Calculated properties

* BaAuLiGe₂ in I4̄m2: SevenNet-0 (machine-learned potential) Hill shear modulus 16.31 GPa, polycrystalline Young's modulus (Hill) 43.77 GPa, elastic stiffness coefficient c11 71.84 GPa, elastic stiffness coefficient c12 22.39 GPa, elastic stiffness coefficient c13 40.69 GPa, elastic stiffness coefficient c33 65.54 GPa
* KBiF6 in R-3: SevenNet-l3i5 (machine-learned potential) Hill shear modulus 5.53 GPa, polycrystalline Young's modulus (Hill) 14.60 GPa, elastic stiffness coefficient c11 24.40 GPa, elastic stiffness coefficient c12 13.65 GPa, elastic stiffness coefficient c13 6.45 GPa, elastic stiffness coefficient c33 21.91 GPa